Calculated properties

optB88-vdW//rev-vdW-DF2 run on the reaction Ru(dmbd)(CO)2* → Ru(CO)2* + dmbd* on Ru/Si-terminated CsCl-type RuSi(110), dmbd: 2,3-dimethylbutadiene (remark: the same calculation in rev-vdW-DF2 missed its lab check; the saddle has no imaginary mode on a rigid slab) finished: forward activation barrier from the adsorbed reactant = 1.07 eV
B3LYP-D4/C-PCM run on intermediate in the aqueous cleavage of the Si-Si bond of SiH(SiH3)(OH)-SiH3 (a cluster model of silicon) by HF, 3 further explicit waters, etchant at 1 mol/L, associative path; at this point: adduct finished: d(Si–Si) for the bond to the leaving group = 2.349 Å, Si–F bond distance (new bond) = 1.944 Å, ∠(new ligand–central atom–leaving group) = 87 deg
r²SCAN on r²SCAN+rVV10 geometries run on bare Cu(111), Br atom (in Br3Si; bonded to Si, and to Cu of the surface; one of 2 alike) of reacted SiBr4 (split into Br3Si (on Cu) and Br (on Cu)), coverage 1.14 per nm² (remark: other products may be lower) finished: ground-state q_Bader(Br) = -0.59 e, net Bader charge of the core-ionized bromine atom, core-hole charge included = -0.02 e, gain in QTAIM electron population of the adsorbate due to the core hole (exaggerates the charge transfer) = 0.64, spread of the Br 3d5/2 initial-state shifts across like atoms (highest minus lowest) = 0.14 eV
B2GP-PLYP-D3(BJ)//ωB97X-D3(BJ) run on gas-phase atomization of MgS to Mg + S (remark: not checked against measurements) finished: bond dissociation energy (BDE) at 0 K = 2.08 eV
B3LYP-D4/C-PCM run on second transition state for H3PO4-assisted hydrolysis of the Si–N bond in the silicon nitride cluster model Si(NH2)2F-NHSiH3 in aqueous solution, 3 further explicit waters, etchant at 1 mol/L, associative path; at this point: 2 H transfers finished: distance between the central Si and the leaving N = 1.718 Å, magnitude of the imaginary wavenumber = 382 cm^-1
r²SCAN+rVV10//rev-vdW-DF2 run on surface reaction Al(CH3)2* + TaI5* ⟶ Al(CH3)2I* + TaI4* on the Al-terminated Al3Ta(110) slab (remark: this method puts whole depositions too far uphill) finished: energy of reaction with all species adsorbed separately = -1.57 eV
HSE06 on r²SCAN geometries run on amorphous InGaZnO4 (cooled at 3 K/ps), Ga atom (bonded to 4 O; 3.46 Å from the defect) at an O vacancy holding two H (charge +2; as one H on metal and a hydroxyl; the missing O was bonded to 1 In, 1 Ga and 1 Zn; nearest metals In at 2.0 Å, Ga at 2.0 Å, Zn at 2.5 Å, Zn at 2.9 Å and Ga at 2.9 Å) (remark: such values missed their lab check; a learned potential made the glass) finished: NQCC C_Q for Ga-71 = -18.9 MHz
r²SCAN run on α-Al2O3 [R-3c], substitutional N on the O site adjacent to substitutional C on the Al site, defect charge of 0 (remark: such values missed their lab check, which had only other elements) finished: initial-state Al 2p core-level binding energy shift relative to the pristine crystal for an atom 2.3 Å from the defect center = -0.03 eV, initial-state ΔEB(Al 2p), defective minus perfect crystal, for a single atom 2.5 Å from the defect centre (lower signed value of 2 site types there) = -0.18 eV, Al 2p BE shift vs. defect-free bulk in the initial-state approximation (single atom 2.5 Å from the defect centre, higher-valued of 2 environments at this distance) = 0.09 eV, initial-state Al 2p core-level binding energy shift relative to the pristine crystal for an atom 3.5 Å from the defect center = -0.84 eV, initial-state Al 2p core-level binding energy shift relative to the pristine crystal for an atom 3.8 Å from the defect center = -0.50 eV, initial-state Al 2p core-level binding energy shift relative to the pristine crystal for an atom 4.2 Å from the defect center = -0.54 eV
rev-vdW-DF2 run on loss of one N(CH3)2 ligand from Al(N(CH3)2)3Cl* to form Al(N(CH3)2)2Cl* + N(CH3)2* on the aluminum/cobalt-terminated CoAl(110) facet (remark: this method puts whole depositions too far uphill) finished: energy of reaction with all species adsorbed separately = -0.68 eV
r²SCAN run on amorphous In2O3, In atom (neighbours O at 2.06, 2.10, 2.17, 2.20 and 2.44 Å; nearest metal In at 3.29 Å; 1.91 Å from the defect) at an O vacancy (charge +1; the missing O was bonded to 4 In; nearest metals In at 1.9 Å, In at 2.2 Å, In at 2.3 Å, In at 2.6 Å and In at 3.6 Å) (remark: a learned potential made the glass; it may ionize in a larger cell; this form is never the stable one in HSE06) finished: s-projected atomic spin population (PAW sphere) = 0.026 electrons, np↑ − np↓ within the atomic PAW sphere = 0.021 electrons, spin-up minus spin-down d occupation in the atom's PAW sphere = 0.005 electrons
RPBE on rescaled rev-vdW-DF2 geometries run on In in place of one Pd atom 1.9 Å below the Pd(100) surface (remark: the same calculation in rev-vdW-DF2 missed its lab check on pure metals) finished: ΔE for host + InH3(g) → host with In in place of one Pd + 3/2 H2(g) + Pd(s) = -3.67 eV, E_seg (vs. equivalent site 3.9 Å deep, negative when this site is preferred) = -0.10 eV
r²SCAN ΔSCF run on amorphous 2:1:1 indium-gallium-zinc oxide, Ga atom (neighbours O at 1.82, 1.83 and 1.90 Å; H at 1.59 Å; nearest metal Ga at 3.07 Å; 1.59 Å from the defect) at an O vacancy holding one H (charge -1; as H on metal; the missing O was bonded to 2 In and 1 Ga; nearest metals In at 1.9 Å, Ga at 2.1 Å, In at 2.3 Å, Zn at 2.7 Å and Zn at 3.2 Å) (remark: not checked against measurements; a learned potential made the glass; it may ionize in a larger cell; metals trap two of the electrons, and in HSE06 such forms are almost never as stable as charge +1; without the cell's charged background, about 0.2 eV higher per unit of positive charge) finished: EB(Ga 2p) − ⟨EB(Ga 2p, defect-free film)⟩ = -0.30 eV
rev-vdW-DF2 run on H2_ad on the mixed Ni–Si termination of NiSi(111) already covered by Si adatoms at an areal density of 10.4 nm⁻², surface cell area 1.16 nm² (remark: this method missed its lab check on clean surfaces) finished: ΔE_ads (negative for stable adsorption) = -0.08 eV, change in E_ads with respect to the pristine surface (positive = less strongly bound) = -0.01 eV
r²SCAN run on antipolar orthorhombic (Pbca) ZrO2 with Y on 6.25% of the cation sites and compensating vacancies on 1.56% of the O sites, clamped to the polar phase's (111) plane at -2% biaxial strain, in its own lowest orientation, one quasi-random Zr30Y2O63 cell (remark: not checked against measurements) finished: ΔE relative to the polar Pca2_1 film = -6.5 meV per formula unit
ωB97M-V//ωB97X-D3(BJ) run on gaseous NHEt, name: ethylaminyl radical finished: adiabatic electron affinity (EA_a) = 0.52 eV
HSE06 ΔSCF on r²SCAN+rVV10 geometries run on α-quartz SiO2(0001) with a geminal silanol density of 9.7 nm⁻², O atom (bonded to O and Si of the surface) of adsorbed atomic O, θ = 0.70 nm⁻² (remark: not checked against measurements; at best metastable, as a reacted form is lower; a bond of the surface opens; less sure, as electrons probably drifted into a level that the hole pulls down) finished: O 1s core-level shift with respect to O bound to 2 H atoms in gaseous H2O = -0.80 eV